First-principles data

Within r2SCAN, Y3Mg7Pt4 in No. 12 is found to have an unscreened Drude plasma energy of 3.82 eV, a smallest principal Drude plasma energy ħω_p of 3.05 eV, a lowest plasmon energy of 12.36 eV, a plasmonic quality factor −ε_1/ε_2 at 633 nm of 0.72, a solar-weighted absorptance of an optically thick sample of 33 % and a luminous transmittance T_lum for a 10 nm thin film of 34 %.
MgGaF6 in No. 225 was studied in r2SCAN, where its unscreened Drude plasma energy equals 1.55 eV, its lowest plasmon energy equals 1.58 eV, its width Δ(ħω) of the transparency band above the plasmon equals 10.75 eV, its solar-weighted absorptance of an optically thick sample equals 80 %, its luminous transmittance T_lum for a 10 nm thin film equals 100 % and its mean imaginary part of the interband dielectric function from 800 to 2500 nm equals 0.83.
Within r2SCAN, Nb4Ge2CN in P-3m1 is found to have an unscreened Drude plasma energy of 4.68 eV, a smallest principal Drude plasma energy ħω_p of 4.54 eV, a lowest plasmon energy of 20.64 eV, a plasmonic quality factor −ε_1/ε_2 at 633 nm of 0.23, a solar-weighted absorptance of an optically thick sample of 40 % and a luminous transmittance T_lum for a 10 nm thin film of 22 %.
Within r2SCAN, ZrFe5 in No. 191 is found to have an unscreened Drude plasma energy of 4.47 eV, a smallest principal Drude plasma energy ħω_p of 4.21 eV, a lowest plasmon energy of 9.24 eV, a plasmonic quality factor −ε_1/ε_2 at 633 nm of 0.15, a solar-weighted absorptance of an optically thick sample of 40 % and a luminous transmittance T_lum for a 10 nm thin film of 22 %.
YPd9Bi2 in No. 123 was studied in r2SCAN, where its unscreened Drude plasma energy equals 2.91 eV, its smallest principal Drude plasma energy ħω_p equals 2.25 eV, its plasmonic quality factor −ε_1/ε_2 at 633 nm equals 0.05, its solar-weighted absorptance of an optically thick sample equals 40 %, its luminous transmittance T_lum for a 10 nm thin film equals 17 % and its width of the photon-energy range with hyperbolic dispersion equals 0.00 eV.
Within r2SCAN, Cu3Ag in No. 12 is found to have an unscreened Drude plasma energy of 8.72 eV, a smallest principal Drude plasma energy ħω_p of 8.38 eV, a plasmonic quality factor −ε_1/ε_2 at 633 nm of 1.7, a solar-weighted absorptance of an optically thick sample of 18 %, a luminous transmittance T_lum for a 10 nm thin film of 44 % and a width of the photon-energy range with hyperbolic dispersion of 0.00 eV.
Within r2SCAN, CaCuSn in P-6m2 is found to have an unscreened Drude plasma energy of 4.95 eV, a smallest principal Drude plasma energy ħω_p of 3.58 eV, a lowest plasmon energy of 2.03 eV, a width Δ(ħω) of the transparency band above the plasmon of 0.03 eV, a solar-weighted absorptance of an optically thick sample of 43 % and a luminous transmittance T_lum for a 10 nm thin film of 21 %.
Within r2SCAN, Rh6Ga2B in No. 225 is found to have an unscreened Drude plasma energy of 4.85 eV, a lowest plasmon energy of 19.79 eV, a plasmonic quality factor −ε_1/ε_2 at 633 nm of 0.02, a solar-weighted absorptance of an optically thick sample of 36 %, a luminous transmittance T_lum for a 10 nm thin film of 15 % and a mean imaginary part of the interband dielectric function from 800 to 2500 nm of 41.
Within r2SCAN, Ru2AlSn in No. 225 is found to have an unscreened Drude plasma energy of 5.94 eV, a lowest plasmon energy of 1.49 eV, a width Δ(ħω) of the transparency band above the plasmon of 0.00 eV, a solar-weighted absorptance of an optically thick sample of 47 %, a luminous transmittance T_lum for a 10 nm thin film of 32 % and a mean imaginary part of the interband dielectric function from 800 to 2500 nm of 4.3.
Within r2SCAN, Ca2LaAg2Sn2 in No. 166 is found to have an unscreened Drude plasma energy of 2.29 eV, a smallest principal Drude plasma energy ħω_p of 2.11 eV, a lowest plasmon energy of 10.74 eV, a solar-weighted absorptance of an optically thick sample of 53 %, a luminous transmittance T_lum for a 10 nm thin film of 24 % and a width of the photon-energy range with hyperbolic dispersion of 0.00 eV.
Within r²SCAN+U, La2Fe2O7 in Fd-3m is found to have an unscreened Drude plasma energy of 2.20 eV, a lowest plasmon energy of 12.86 eV, a solar-weighted absorptance of an optically thick sample of 73 %, a luminous transmittance T_lum for a 10 nm thin film of 70 % and a mean imaginary part of the interband dielectric function from 800 to 2500 nm of 7.9.
YScSn in No. 129 was studied in r2SCAN, where its unscreened Drude plasma energy equals 2.21 eV, its smallest principal Drude plasma energy ħω_p equals 2.02 eV, its lowest plasmon energy equals 13.57 eV, its solar-weighted absorptance of an optically thick sample equals 53 %, its luminous transmittance T_lum for a 10 nm thin film equals 27 % and its width of the photon-energy range with hyperbolic dispersion equals 0.00 eV.
Within r2SCAN, Sc2PdB6 in No. 55 is found to have an unscreened Drude plasma energy of 2.58 eV, a smallest principal Drude plasma energy ħω_p of 2.01 eV, a lowest plasmon energy of 19.91 eV, a solar-weighted absorptance of an optically thick sample of 49 %, a luminous transmittance T_lum for a 10 nm thin film of 28 % and a width of the photon-energy range with hyperbolic dispersion of 0.00 eV.
V2WCr3 in Cmmm was studied in r2SCAN, where its unscreened Drude plasma energy equals 5.95 eV, its smallest principal Drude plasma energy ħω_p equals 5.66 eV, its lowest plasmon energy equals 10.86 eV, its solar-weighted absorptance of an optically thick sample equals 41 %, its luminous transmittance T_lum for a 10 nm thin film equals 12 % and its width of the photon-energy range with hyperbolic dispersion equals 0.00 eV.
CaAu2Ga3 in No. 12 was studied in r2SCAN, where its unscreened Drude plasma energy equals 4.66 eV, its smallest principal Drude plasma energy ħω_p equals 3.48 eV, its lowest plasmon energy equals 12.81 eV, its plasmonic quality factor −ε_1/ε_2 at 633 nm equals 0.38, its solar-weighted absorptance of an optically thick sample equals 31 % and its luminous transmittance T_lum for a 10 nm thin film equals 20 %.
MgNbIr2 in No. 123 was studied in r2SCAN, where its unscreened Drude plasma energy equals 6.59 eV, its smallest principal Drude plasma energy ħω_p equals 6.09 eV, its lowest plasmon energy equals 16.19 eV, its plasmonic quality factor −ε_1/ε_2 at 633 nm equals 0.10, its solar-weighted absorptance of an optically thick sample equals 39 % and its luminous transmittance T_lum for a 10 nm thin film equals 23 %.
CrFeAl2 in No. 225 was studied in r2SCAN, where its unscreened Drude plasma energy equals 4.57 eV, its lowest plasmon energy equals 19.30 eV, its solar-weighted absorptance of an optically thick sample equals 53 %, its luminous transmittance T_lum for a 10 nm thin film equals 32 % and its mean imaginary part of the interband dielectric function from 800 to 2500 nm equals 13.
SrPdCuAs2 in No. 129 was studied in r2SCAN, where its unscreened Drude plasma energy equals 3.92 eV, its smallest principal Drude plasma energy ħω_p equals 2.58 eV, its lowest plasmon energy equals 13.88 eV, its plasmonic quality factor −ε_1/ε_2 at 633 nm equals 0.60, its solar-weighted absorptance of an optically thick sample equals 45 % and its luminous transmittance T_lum for a 10 nm thin film equals 64 %.
K3PtP2 in No. 15 was studied in r²SCAN+rVV10, where its unscreened Drude plasma energy equals 2.25 eV, its smallest principal Drude plasma energy ħω_p equals 0.34 eV, its lowest plasmon energy equals 1.15 eV, its width Δ(ħω) of the transparency band above the plasmon equals 0.00 eV, its solar-weighted absorptance of an optically thick sample equals 74 % and its luminous transmittance T_lum for a 10 nm thin film equals 62 %.
Pt2CuSi4 in No. 166 was studied in r2SCAN, where its unscreened Drude plasma energy equals 5.98 eV, its smallest principal Drude plasma energy ħω_p equals 4.47 eV, its lowest plasmon energy equals 19.25 eV, its plasmonic quality factor −ε_1/ε_2 at 633 nm equals 0.19, its solar-weighted absorptance of an optically thick sample equals 38 % and its luminous transmittance T_lum for a 10 nm thin film equals 29 %.
Pd6SnSbTe in No. 107 was studied in r2SCAN, where its unscreened Drude plasma energy equals 3.59 eV, its smallest principal Drude plasma energy ħω_p equals 2.10 eV, its lowest plasmon energy equals 14.25 eV, its plasmonic quality factor −ε_1/ε_2 at 633 nm equals 0.57, its solar-weighted absorptance of an optically thick sample equals 35 % and its luminous transmittance T_lum for a 10 nm thin film equals 25 %.
Within r2SCAN, MgRhAs in No. 129 is found to have an unscreened Drude plasma energy of 3.50 eV, a smallest principal Drude plasma energy ħω_p of 3.26 eV, a lowest plasmon energy of 2.20 eV, a width Δ(ħω) of the transparency band above the plasmon of 0.00 eV, a solar-weighted absorptance of an optically thick sample of 50 % and a luminous transmittance T_lum for a 10 nm thin film of 46 %.
Within r2SCAN, Mg3Pt2Ga3 in No. 63 is found to have an unscreened Drude plasma energy of 5.30 eV, a smallest principal Drude plasma energy ħω_p of 4.06 eV, a lowest plasmon energy of 14.63 eV, a plasmonic quality factor −ε_1/ε_2 at 633 nm of 1.0, a solar-weighted absorptance of an optically thick sample of 27 % and a luminous transmittance T_lum for a 10 nm thin film of 30 %.
Within r2SCAN, LaRhIr2Ga4 in No. 166 is found to have an unscreened Drude plasma energy of 4.26 eV, a smallest principal Drude plasma energy ħω_p of 2.35 eV, a lowest plasmon energy of 16.48 eV, a solar-weighted absorptance of an optically thick sample of 44 %, a luminous transmittance T_lum for a 10 nm thin film of 27 % and a width of the photon-energy range with hyperbolic dispersion of 0.00 eV.
Fe6Ge2C in No. 123 was studied in r2SCAN, where its unscreened Drude plasma energy equals 2.85 eV, its smallest principal Drude plasma energy ħω_p equals 2.03 eV, its lowest plasmon energy equals 18.20 eV, its plasmonic quality factor −ε_1/ε_2 at 633 nm equals 0.00, its solar-weighted absorptance of an optically thick sample equals 45 % and its luminous transmittance T_lum for a 10 nm thin film equals 24 %.
Sc5Mg2Ni2Cu in P4/mbm was studied in r2SCAN, where its unscreened Drude plasma energy equals 2.80 eV, its smallest principal Drude plasma energy ħω_p equals 2.31 eV, its lowest plasmon energy equals 12.59 eV, its plasmonic quality factor −ε_1/ε_2 at 633 nm equals 0.31, its solar-weighted absorptance of an optically thick sample equals 40 % and its luminous transmittance T_lum for a 10 nm thin film equals 32 %.
YbPdH3 in No. 221 was studied in r2SCAN, where its unscreened Drude plasma energy equals 4.31 eV, its lowest plasmon energy equals 14.70 eV, its solar-weighted absorptance of an optically thick sample equals 40 %, its luminous transmittance T_lum for a 10 nm thin film equals 57 % and its mean imaginary part of the interband dielectric function from 800 to 2500 nm equals 29.
AgAu3Si in No. 38 was studied in r2SCAN, where its unscreened Drude plasma energy equals 4.44 eV, its smallest principal Drude plasma energy ħω_p equals 3.55 eV, its plasmonic quality factor −ε_1/ε_2 at 633 nm equals 0.68, its solar-weighted absorptance of an optically thick sample equals 30 %, its luminous transmittance T_lum for a 10 nm thin film equals 25 % and its width of the photon-energy range with hyperbolic dispersion equals 0.00 eV.
Within r2SCAN, Ba3Pd4Ag2 in No. 12 is found to have an unscreened Drude plasma energy of 3.51 eV, a smallest principal Drude plasma energy ħω_p of 2.42 eV, a lowest plasmon energy of 6.29 eV, a solar-weighted absorptance of an optically thick sample of 55 %, a luminous transmittance T_lum for a 10 nm thin film of 37 % and a width of the photon-energy range with hyperbolic dispersion of 0.00 eV.
Within r2SCAN, SrNiRhSn2 in P4/nmm is found to have an unscreened Drude plasma energy of 3.92 eV, a smallest principal Drude plasma energy ħω_p of 3.32 eV, a lowest plasmon energy of 13.07 eV, a plasmonic quality factor −ε_1/ε_2 at 633 nm of 0.46, a solar-weighted absorptance of an optically thick sample of 40 % and a luminous transmittance T_lum for a 10 nm thin film of 37 %.
HfTaW in No. 74 was studied in r2SCAN, where its unscreened Drude plasma energy equals 4.46 eV, its smallest principal Drude plasma energy ħω_p equals 4.12 eV, its solar-weighted absorptance of an optically thick sample equals 40 %, its luminous transmittance T_lum for a 10 nm thin film equals 14 % and its mean imaginary part of the interband dielectric function from 800 to 2500 nm equals 36.
SrAgZn in No. 187 was studied in r2SCAN, where its unscreened Drude plasma energy equals 5.68 eV, its smallest principal Drude plasma energy ħω_p equals 4.69 eV, its lowest plasmon energy equals 4.41 eV, its width Δ(ħω) of the transparency band above the plasmon equals 0.00 eV, its plasmonic quality factor −ε_1/ε_2 at 633 nm equals 1.1 and its solar-weighted absorptance of an optically thick sample equals 27 %.